- cesium bismuth bromide perovskite, Se-for-Br substitution, Wyck. 3e, frac. coords [0.5, 0, 0]: r2SCAN+rVV10 with HSE06 band edges number of unpaired electrons per defect of charge +1 0.00, number of unpaired electrons per defect of charge 0 1, number of unpaired electrons per defect of charge -1 0.00
- α-beryllium chloride, Cl vacancy: r2SCAN+rVV10 with HSE06 band edges number of unpaired electrons per defect of charge +1 0.00, number of unpaired electrons per defect of charge 0 1, number of unpaired electrons per defect of charge -1 0.00
- GaAs (gallium(III) arsenide), interstitial Cr: r2SCAN with HSE06 band edges (remark: further charges may be stable) number of unpaired electrons per defect of charge +2 4, number of unpaired electrons per defect of charge +1 5
- trigonal InAgP2Se6 (P-31c, no. 163), In vacancy: r2SCAN+rVV10 with HSE06 band edges number of unpaired electrons per defect of charge -2 1, number of unpaired electrons per defect of charge -3 0.00
- β-calcium tetraborate, Be-for-B substitution, 4b site (0.25, 0.82, 0.02): r2SCAN with HSE06 band edges (remark: further charges may be stable) number of unpaired electrons per defect of charge 0 1, number of unpaired electrons per defect of charge -1 0.00
- In3AlSb4 (P-43m), Sb on Al's site: r2SCAN+rVV10 with HSE06 band edges number of unpaired electrons per defect of charge +2 0.00, number of unpaired electrons per defect of charge +1 1, number of unpaired electrons per defect of charge 0 0.00
- rhombohedral MgBa2C6O6N6 (R-3, no. 148), Ba antisite on the Mg site: r2SCAN with HSE06 band edges number of unpaired electrons per defect of charge +1 1, number of unpaired electrons per defect of charge 0 0.00
- rhombohedral BaCN2 (barium cyanamide) (R-3c, no. 167), Ba vacancy: r2SCAN with HSE06 band edges (remark: further charges may be stable; By its imaginary polar vibration the perfect crystal would distort at 0 K, and these numbers are for the undistorted form) number of unpaired electrons per defect of charge -1 1, number of unpaired electrons per defect of charge -2 0.00
- trigonal Ba2BO3Br (P-3m1, no. 164), La-for-Ba substitution, Wyckoff 2d, x = 1/3, y = 2/3, z = 0.07: r2SCAN with HSE06 band edges (remark: further charges may be stable) number of unpaired electrons per defect of charge +1 0.00, number of unpaired electrons per defect of charge 0 1
- triclinic Pb6B10O21 (P-1, no. 2), B vacancy, 2i position, fractional coordinates 0.28, 0.83, 0.24: r2SCAN with HSE06 band edges (remark: further charges may be stable) number of unpaired electrons per defect of charge +1 2, number of unpaired electrons per defect of charge 0 1, number of unpaired electrons per defect of charge -2 1, number of unpaired electrons per defect of charge -3 0.00
- 2H-WSe2 (P63/mmc), C on Se's site: r2SCAN+rVV10 with HSE06 band edges (remark: further charges may be stable) number of unpaired electrons per defect of charge 0 0.00, number of unpaired electrons per defect of charge -1 1
- monoclinic BiAc2Rb3S6 (C2/m, no. 12), Ac antisite on the Rb site, on the 4g position, fractional coordinates 0, 0.33, 0: r2SCAN+rVV10 with HSE06 band edges (remark: further charges may be stable) number of unpaired electrons per defect of charge +2 0.00, number of unpaired electrons per defect of charge +1 1, number of unpaired electrons per defect of charge 0 0.00
- α-silver aluminum oxide, Fe-for-Al substitution: r2SCAN with HSE06 band edges number of unpaired electrons per defect of charge +1 2, number of unpaired electrons per defect of charge 0 5, number of unpaired electrons per defect of charge -1 4
- MoO3 (P63/m), F on O's site, site 6h at 0.01 0.28 0.25: r2SCAN with HSE06 band edges (remark: further charges may be stable) number of unpaired electrons per defect of charge +1 0.00, number of unpaired electrons per defect of charge 0 1
- cubic Zn4P6ON12 (I-43m, no. 217), N antisite on the O site: r2SCAN with HSE06 band edges (remark: further charges may be stable) number of unpaired electrons per defect of charge 0 1, number of unpaired electrons per defect of charge -1 0.00
- trigonal TiCaTeO6 (P312, no. 149), Cr-for-Ti substitution: r2SCAN with HSE06 band edges number of unpaired electrons per defect of charge +2 0.00, number of unpaired electrons per defect of charge +1 1, number of unpaired electrons per defect of charge 0 2, number of unpaired electrons per defect of charge -1 3
- β-zinc diphosphide (P21/c, no. 14), P vacancy, Wyck. 4e, frac. coords [0.38, 0.57, 0.72]: r2SCAN with HSE06 band edges (remark: further charges may be stable) number of unpaired electrons per defect of charge +1 0.00, number of unpaired electrons per defect of charge 0 1
- NaErO2 (C2/c), interstitial Na: r2SCAN with HSE06 band edges (remark: further charges may be stable) number of unpaired electrons per defect of charge +1 0.00, number of unpaired electrons per defect of charge 0 1
- 4H-silicon carbide, interstitial W: r2SCAN with HSE06 band edges number of unpaired electrons per defect of charge +4 0.00, number of unpaired electrons per defect of charge +3 1, number of unpaired electrons per defect of charge +1 1, number of unpaired electrons per defect of charge 0 0.00
- Ba2SrAs4 (Fdd2), Sn on As's site, site 16b at 0.08 0 0.01: r2SCAN+rVV10 with HSE06 band edges number of unpaired electrons per defect of charge +1 0.00, number of unpaired electrons per defect of charge 0 1, number of unpaired electrons per defect of charge -1 0.00
- tetragonal Cd2HgMgSe4 (I-42m, no. 121), Cd vacancy: r2SCAN+rVV10 with HSE06 band edges (remark: further charges may be stable) number of unpaired electrons per defect of charge +2 0.00, number of unpaired electrons per defect of charge -1 1, number of unpaired electrons per defect of charge -2 0.00
- Mg3TeO6 (R3), Mg vacancy, site 3a at 0 0 0.49: r2SCAN with HSE06 band edges number of unpaired electrons per defect of charge -1 1, number of unpaired electrons per defect of charge -2 0.00
- BaYCuTe2Se (Cmcm), Te vacancy: r2SCAN+rVV10 with HSE06 band edges (remark: further charges may be stable) number of unpaired electrons per defect of charge +2 0.00, number of unpaired electrons per defect of charge +1 1, number of unpaired electrons per defect of charge 0 0.00
- Sr2ZnO3 (Pnma), V on Zn's site: r2SCAN with HSE06 band edges number of unpaired electrons per defect of charge +3 0.00, number of unpaired electrons per defect of charge +2 1, number of unpaired electrons per defect of charge +1 2, number of unpaired electrons per defect of charge 0 3